First-principles data

At the SOGGA level, Sr2NiPdIn2 (Pmn21, No. 31) shows an electronic density of states near the Fermi level (within about 0.4 eV) of 0.604 states/eV per atom.

According to r2SCAN+D3(BJ)-ATM, Au2AgIn2Sn (P-4m2, No. 115) has an electronic density of states near the Fermi level (within about 0.4 eV) of 0.342 states/eV per atom.

At the HSE03 level, La replacing Ca (La_Ca) (14-fold site) in Ca4AuAg2In (R-3m, No. 166) (1 in 16) shows an electronic density of states near the Fermi level (within about 0.4 eV) of 0.508 states/eV per atom.

At the HISS level, Pt substituting for Rh in NbRh3 (Pm-3m) (16.7% Pt) shows an electronic density of states near the Fermi level (within about 0.4 eV) of 0.410 states/eV per atom.